DFT results

Within r²SCAN-D4//ωB97X-D3(BJ), the reaction NbFCl₄(g) + e⁻ → NbFCl₃(g) + Cl⁻(g) (remark: not checked against measurements) is found to have a thermochemical threshold E_th(0 K) of -0.25 eV. Within r²SCAN-D4//ωB97X-D3(BJ), Cl⁺ fragment ion production via e⁻ + AgCl(NH₃) → Ag(NH₃) + Cl⁺ + 2e⁻ in the gas phase (remark: not checked against measurements) is found to have a thermochemical threshold E_th(0 K) of 17.25 eV. the gas-phase ion-pair formation e⁻ + SnMe2(NH2)2 → SnMe2(NH2)⁺ + NH2⁻ + e⁻ was studied in r²SCAN-D4//ωB97X-D3(BJ) (remark: not checked against measurements), where its thermochemical threshold E_th(0 K) equals 8.70 eV. Within PBE0-D3(BJ)//ωB97X-D3(BJ), the gas-phase dissociative ionization e⁻ + RhCp(C4H6) → RhCp + 1,3-C4H6⁺ + 2 e⁻ (ligand: butadiene) (remark: not checked against measurements) is found to have a thermochemical threshold E_th(0 K) of 11.97 eV. Within ωB97M-V//ωB97X-D3(BJ), the gas-phase dissociative ionization e⁻ + RuCl3 → RuCl2⁺ + Cl + 2 e⁻ (remark: not checked against measurements) is found to have a thermochemical threshold E_th(0 K) of 12.07 eV. Within B2GP-PLYP-D3(BJ)//ωB97X-D3(BJ), the gas-phase ion-pair formation e⁻ + CF3C≡CF → CF3CC⁺ (rearranged) + F⁻ + e⁻ (parent molecule: tetrafluoropropyne) (remark: not checked against measurements) is found to have a thermochemical threshold E_th(0 K) of 12.42 eV. Within CCSD(T)//ωB97X-D3(BJ), the fragmentation of gaseous Os(OH) into Os⁻ and OH upon electron attachment (remark: not checked against measurements) is found to have a thermochemical threshold E_th(0 K) of 2.60 eV. Within r²SCAN-D4//ωB97X-D3(BJ), dissociative electron capture by gaseous Mo(O)H₂ to give Mo(O)H⁻ and atomic hydrogen (remark: not checked against measurements; a ground state's spin is unsure) is found to have a thermochemical threshold E_th(0 K) of 1.62 eV. Within ωB97M-V//ωB97X-D3(BJ), the gas-phase dissociative electron attachment e⁻ + SiF2BrI → SiF2Br + I⁻ (remark: not checked against measurements) is found to have a thermochemical threshold E_th(0 K) of 0.30 eV. Within B2GP-PLYP-D3(BJ)//ωB97X-D3(BJ), the gas-phase ion-pair formation e⁻ + Sc(MeCp) → Sc⁺ + MeCp⁻ + e⁻ (remark: not checked against measurements) is found to have a thermochemical threshold E_th(0 K) of 8.25 eV. Within B2GP-PLYP-D3(BJ)//ωB97X-D3(BJ), the gas-phase dissociative electron attachment e⁻ + MoCpCl2 → MoCl2 + Cp⁻ (remark: not checked against measurements) is found to have a thermochemical threshold E_th(0 K) of 2.12 eV. the gas-phase dissociative electron attachment e⁻ + MgCl(NMe2) → MgCl + NMe2⁻ was studied in r²SCAN-D4//ωB97X-D3(BJ) (remark: not checked against measurements), where its thermochemical threshold E_th(0 K) equals 2.14 eV. Within PBE0-D3(BJ)//ωB97X-D3(BJ), the fragmentation of an isolated GeCl₂(OH)₂ molecule into GeCl₂(OH)⁻ and OH upon electron attachment (remark: not checked against measurements) is found to have a thermochemical threshold E_th(0 K) of 0.67 eV. the gas-phase dissociative ionization e⁻ + MoBr(CO)2 → MoBr(CO) + CO⁺ + 2 e⁻ was studied in CCSD(T)//ωB97X-D3(BJ) (remark: not checked against measurements; a ground state's spin is unsure), where its thermochemical threshold E_th(0 K) equals 15.22 eV. gas-phase OH⁺ formation via e⁻ + AsO(OH) → AsO + OH⁺ + 2e⁻ was studied in ωB97M-V//ωB97X-D3(BJ) (remark: not checked against measurements), where its thermochemical threshold E_th(0 K) equals 16.92 eV. gas-phase formation of the bare Ir⁺ ion via e⁻ + Ir(N₂) → Ir⁺ + N₂ + 2e⁻ was studied in B2GP-PLYP-D3(BJ)//ωB97X-D3(BJ) (remark: not checked against measurements; a ground state's spin is unsure), where its thermochemical threshold E_th(0 K) equals 9.90 eV. Within B2GP-PLYP-D3(BJ)//ωB97X-D3(BJ), the electron-induced dipolar dissociation of gaseous Zr(SiCl₃)Cl₃ into Cl⁻ and rearranged Zr(SiCl₃)Cl₂⁺ (remark: not checked against measurements) is found to have a thermochemical threshold E_th(0 K) of 7.86 eV. Within CCSD(T)//ωB97X-D3(BJ), Cl⁺ fragment ion production via e⁻ + WCl₂ → WCl + Cl⁺ + 2e⁻ in the gas phase (remark: not checked against measurements; a ground state's spin is unsure) is found to have a thermochemical threshold E_th(0 K) of 17.38 eV. Within B2GP-PLYP-D3(BJ)//ωB97X-D3(BJ), the gas-phase ion-pair formation e⁻ + MoCl(NCMe) → Mo(NCMe)⁺ (rearranged) + Cl⁻ + e⁻ (NCMe: acetonitrile) (remark: not checked against measurements; a ground state's spin is unsure) is found to have a thermochemical threshold E_th(0 K) of 6.57 eV. Within B2GP-PLYP-D3(BJ)//ωB97X-D3(BJ), F⁺ fragment ion production via e⁻ + C₂F₃Cl → CF₂CCl + F⁺ + 2e⁻ in the gas phase (parent molecule: chlorotrifluoroethylene) (remark: this method's mean absolute error is over its lab check's limit) is found to have a thermochemical threshold E_th(0 K) of 22.35 eV. Within B2GP-PLYP-D3(BJ)//ωB97X-D3(BJ), Cl⁺ fragment ion production via e⁻ + BCl₂(NCO) → BCl(NCO) + Cl⁺ + 2e⁻ in the gas phase (remark: not checked against measurements) is found to have a thermochemical threshold E_th(0 K) of 17.90 eV. the gas-phase ion-pair formation e⁻ + CoOCl → CoCl⁺ + O⁻ + e⁻ was studied in r²SCAN-D4//ωB97X-D3(BJ) (remark: not checked against measurements), where its thermochemical threshold E_th(0 K) equals 12.00 eV. Within ωB97M-V//ωB97X-D3(BJ), dissociative ionization of gaseous SiCl₃(NSi₂H₆) to SiCl₃⁺ + NSi₂H₆ + 2e⁻ by electron impact (remark: not checked against measurements) is found to have a thermochemical threshold E_th(0 K) of 12.76 eV. Within CCSD(T)//ωB97X-D3(BJ), the gas-phase dissociative ionization e⁻ + SiHMe(OEt)2 → SiH(OEt)2⁺ + CH3 + 2 e⁻ (remark: not checked against measurements) is found to have a thermochemical threshold E_th(0 K) of 10.20 eV. Within r²SCAN-D4//ωB97X-D3(BJ), the gas-phase ion-pair formation e⁻ + SeHI → SeH⁺ + I⁻ + e⁻ (remark: not checked against measurements) is found to have a thermochemical threshold E_th(0 K) of 8.56 eV. the gas-phase dissociative electron attachment e⁻ + Ga(OEt)3 → Ga(OEt)2⁻ + OEt was studied in ωB97M-V//ωB97X-D3(BJ) (remark: not checked against measurements; a structure keeps a stray imaginary mode), where its thermochemical threshold E_th(0 K) equals 1.38 eV. the reaction RuO₂Br₂(g) + e⁻ → RuOBr₂(g) + O⁻(g) was studied in CCSD(T)//ωB97X-D3(BJ) (remark: not checked against measurements; some of this molecule's thresholds have a large triples correction; a ground state's spin is unsure; spin-contaminated), where its thermochemical threshold E_th(0 K) equals 2.67 eV. Within CCSD(T)//ωB97X-D3(BJ), the gas-phase dissociative ionization e⁻ + BeF → Be⁺ + F + 2 e⁻ (remark: not checked against measurements) is found to have a thermochemical threshold E_th(0 K) of 15.08 eV. the gas-phase dissociative electron attachment e⁻ + HfCp(OH) → Hf(OH)⁻ + Cp was studied in PBE0-D3(BJ)//ωB97X-D3(BJ) (remark: not checked against measurements), where its thermochemical threshold E_th(0 K) equals 4.24 eV. the gas-phase dissociative electron attachment e⁻ + Al(vinyl) → Al + C2H3⁻ was studied in B2GP-PLYP-D3(BJ)//ωB97X-D3(BJ) (remark: not checked against measurements), where its thermochemical threshold E_th(0 K) equals 2.81 eV. the gas-phase dissociative electron attachment e⁻ + MoCl5(NHMe2) → MoCl4(NHMe2) + Cl⁻ was studied in PBE0-D3(BJ)//ωB97X-D3(BJ) (remark: not checked against measurements), where its thermochemical threshold E_th(0 K) equals -1.73 eV. Within r²SCAN-D4//ωB97X-D3(BJ), the gas-phase dissociative ionization e⁻ + C5Me5H → C5Me5⁺ + H + 2 e⁻ (parent molecule: pentamethylcyclopentadiene) is found to have a thermochemical threshold E_th(0 K) of 9.66 eV.